Simulation summary

## tetragonal KCu2GeSe4 (space group I-42m)
r2SCAN+rVV10 results
remark: the magnetic order is undecided
largest atomic magnetic moment: 0.08 Bohr magnetons
saturation magnetization: 0.02 T
modulus of the electron spin polarization P(E_F): 5 %
energetic preference for ferromagnetism over the lowest-lying alternative ordering: 1 meV per magnetic atom

## MgAlB4 (space group P6/mmm), (10-12) surface
r2SCAN+rVV10 results
specific surface energy: 2.37 J/m2

## YBi3O6 (space group R-3)
r2SCAN results
shear modulus: 33 GPa
modulus of elasticity in tension: 82 GPa

## orthorhombic Mg2MnN2 (space group Ibam)
HSE06 results
calculated direct band gap: 1.58 eV

## hexagonal Sc5Hf3(0001) surface (space group P-6m2)
PET-MAD, on structures that it relaxed and DFT didn't results
remark: on the Sc side of (0001), with the saddle 0.01 eV below the gas
dissociative adsorption barrier of gas-phase CH4 (MLIP, on MLIP-relaxed structures): 0.00 eV

## Fe3ZnC (space group R-3m), (01-12) surface
r2SCAN results
specific surface energy: 2.45 J/m2

## trigonal PbS2 (space group P-3m1)
r2SCAN+rVV10 results
volume per atom: 24.3 A^3/atom

## tetragonal Ca3Ir8Ge4As4 (space group P4/mmm)
PBEsol results
crystal density: 10.54 g/cc
energy relative to the most stable decomposition products: 89 meV/atom
N(E_F): 0.36 per eV per atom

## tetragonal NbIr2(001) surface (space group P4/mcc)
r2SCAN+rVV10 results
specific surface energy: 2.20 J/m2

## cubic Ta3CuGe2C (space group Fd-3m)
r2SCAN results
formation energy per atom: -0.30 eV atom⁻¹

## Ni6RuZn (space group P4/mmm)
r2SCAN results
shear modulus: 94 GPa
modulus of elasticity in tension: 245 GPa

## cubic BaLaAlTiO6 (space group F-43m)
HSE06 results
calculated bandgap energy: 4.43 eV